DFT results

Compound & Space group & Functional & Remark & Formation energy from the elements [eV/atom] & experiment \\
\hline
Pu$_2$O$_2$Te & P$\bar{3}$m1 & DFT (PBEsol) & - & -2.62 & - \\
KGaOSe & Pmm2 & DFT (LDA) & - & -1.31 & - \\
ordered YTa$_{0.5}$Nb$_{0.5}$Si & P$\bar{4}$m2 & DFT (r2SCAN) & - & -0.68 & - \\
Ba$_2$CaB$_2$Se$_6$ & C2/m & hybrid DFT (HSE06) & - & -1.30 & - \\
Nb5IrGa2 & I4/mmm & DFT (PBEsol) & - & -0.21 & - \\
Re3Fe2Co3 & Pm & SevenNet-l3i5 (machine-learned potential) & - & 0.05 & - \\
HfSnSi$_4$CGe$_5$ & R3 & optB86b-vdW & doubtful: it includes the strain energy of another functional's geometry & 0.30 & - \\
Au$_2$Cu$_3$NiSn$_2$ & Amm2 & DFT (LDA) & doubtful: it includes the strain energy of another functional's geometry & -0.02 & - \\
YCsO$_2$ & P6$_3$/mmc & DFT (r2SCAN) & - & -2.71 & - \\
Pb2FeMoO6 & I4/m & WC & doubtful: it includes the strain energy of another functional's geometry & -1.61 & - \\
FePtAgCu & I-4m2 & vdW-DF2 & - & 0.05 & - \\
SeO$_2$ & I4$_1$/amd & PBEsol+D3(BJ) & doubtful: it includes the strain energy of another functional's geometry & -0.39 & SeO2 (tetragonal, P42/mbc): formation enthalpy = -225.4 kJ/mol (298.15 K) \\
ordered Zn$_2$Si$_{0.5}$Ge$_{0.5}$O$_4$ & C2/m & DFT (r2SCAN) & - & -1.95 & - \\
ordered Ba$_{0.25}$Ca$_{0.75}$O & Cmmm & hybrid DFT (HSE06) & - & -2.83 & - \\
NbMoB & Cmcm & DFT (r2SCAN) & - & -0.56 & - \\
ReRuFeAl & F-43m & DFT (LDA) & - & -0.10 & - \\
NbNi2 & I4/mmm & WC & - & -0.26 & - \\
MgTiO$_3$ & P4mm & MACE-MPA-0+D3(BJ) (machine-learned potential) & - & -2.91 & MgTiO3 (R-3): formation enthalpy = -1571.1 kJ/mol (298 K) \\
Hf2Ni3CuAl2 & P3m1 & rSCAN & doubtful: it includes the strain energy of another functional's geometry & -0.60 & - \\
Pb2CoWO6 & #12 & DFT (PBEsol) & - & -1.53 & - \\
KP$_6$ & Pm$\bar{3}$m & DFT (LDA) & - & 0.47 & - \\
Ti3VAl2N2 & P-3m1 & DFT (r2SCAN) & - & -1.20 & - \\
AlGaWO$_6$ & P$\bar{3}$1c & vdW-DF-cx & doubtful: it includes the strain energy of another functional's geometry & -2.43 & - \\
ordered MgCd$_{0.25}$Hg$_{0.75}$LaIn & P$\bar{4}$3m & GAM & - & -0.24 & - \\
Ti$_3$CrB$_4$ & R$\bar{3}$m & RPA@r2SCAN & doubtful: it includes the strain energy of another functional's geometry & -0.29 & - \\
Nb$_2$ZrTaW$_4$Si$_4$ & Amm2 & hybrid DFT (HSE06) & - & -0.40 & - \\
TiNi$_4$Au & F$\bar{4}$3m & SCAN & doubtful: it includes the strain energy of another functional's geometry & -0.35 & - \\
ZnHfO$_3$ & R$\bar{3}$ & DFT (r2SCAN) & - & -2.91 & - \\
Mg3La3Pt2Pd & P-62m & PET-OMat-S (machine-learned potential) & - & -0.83 & - \\
BaZn2As2 & P-3m1 & DFT (r2SCAN) & - & -0.79 & - \\
BeSnSi$_2$As$_4$ & I$\bar{4}$ & DFT (r2SCAN) & - & 0.05 & - \\
Hf$_3$Si$_2$ & P4/mbm & N12 & - & -1.03 & - \\